vdW-DF-cx predicts that Co₆Hf₂C (Fm3̄m, No. 225) (remark: doubtful: it includes the strain energy of another functional's geometry) has a formation energy from the elements of -0.42 eV/atom.
GGA-PBEsol predicts that ordered ZnSe₀.₈Te₀.₂ (P3m1, No. 156) has a formation energy from the elements of -0.59 eV/atom.
r²SCAN predicts that La2AlInO6 (R-3) has a formation energy from the elements of -3.22 eV/atom.
HSE predicts that Ni₃Ti (Pmmn, No. 59) has a formation energy from the elements of -0.36 eV/atom. In experiments on Ni3Ti (P63/mmc), the formation enthalpy is -140.16 kJ/mol (298 K).
GGA-PBEsol predicts that ordered Zn₀.₄Cd₀.₆Se₀.₂Te₀.₈ (Cm, No. 8) has a formation energy from the elements of -0.42 eV/atom.
GGA-PBEsol gives CaBa₃Ge₂O₉ (P3̄m1, No. 164) a formation energy from the elements of -2.31 eV/atom.
MACE-MPA-0 (machine-learned potential) gives TlBaO₆I (P312, No. 149) a formation energy from the elements of -1.29 eV/atom.
GGA-PBEsol gives AlFe₄Hf₃ (R3̄m, No. 166) a formation energy from the elements of -0.40 eV/atom.
PBEsol+D3 predicts that ordered Mg₀.₂₅Cd₀.₅Hg₀.₂₅Se (P3m1, No. 156) has a formation energy from the elements of -0.62 eV/atom.
r²SCAN+D4 gives Sb4O2S2TeSe (P-1) (P-1 order with 100% unlike pairs) (remark: doubtful: it includes the strain energy of another functional's geometry) a formation energy from the elements of -0.67 eV/atom.
WC gives RuNaRbF₆ (P312, No. 149) (remark: doubtful: it includes the strain energy of another functional's geometry) a formation energy from the elements of -2.29 eV/atom.
r²SCAN predicts that Pt₂NbLi (P4/mmm, No. 123) has a formation energy from the elements of -0.69 eV/atom.
optB86b-vdW predicts that ZnRu₃Ta₈ (P4/mmm, No. 123) (remark: doubtful: it includes the strain energy of another functional's geometry) has a formation energy from the elements of -0.17 eV/atom.
HSE gives SrGeS2O8 (R-3m) a formation energy from the elements of -1.79 eV/atom.
r²SCAN+rVV10 gives Al₂Ni₂RhCu (Amm2, No. 38) a formation energy from the elements of -0.43 eV/atom.
HSE predicts that Al₆CoNiPt₂ (P3m1, No. 156) has a formation energy from the elements of -0.79 eV/atom.